Si dangling bond with two Si and one O back-bonds near the SiO$_{2}$/Si(001) interface (model 3), 0.7 Å into the Si from interface 2, total charge 0, reaction: Si-H + H′2 → Si-H′ + HH′ by RPBE + transition-state theory with a kT/h prefactor (remark: one path at one site in one model; the products have a lower arrangement; the same calculation in HSE06 missed its lab check) -> log10(k$_{reverse}$ [s⁻¹]) at 125 °C, incl. ZPE -3.4, log10(k$_{reverse}$ [s⁻¹]) at 400 °C, incl. ZPE 3.5
Ge dangling bond backed by two Si and one Ge near the interface of SiO$_{2}$ on relaxed Si$_{0.75}$Ge$_{0.25}$(001), 0.9 Å into the Si0.75Ge0.25 from interface 1, total charge 0, reaction: Ge• + HF → Ge-F + H by HISS + transition-state theory with a kT/h prefactor (remark: one path at one site in one model; the released atom ends up bonded, not free; the products have a lower arrangement; not checked against measurements) -> log10(k$_{reverse}$ [s⁻¹]) at 125 °C, incl. ZPE 1.7, log10(k$_{reverse}$ [s⁻¹]) at 400 °C, incl. ZPE 6.5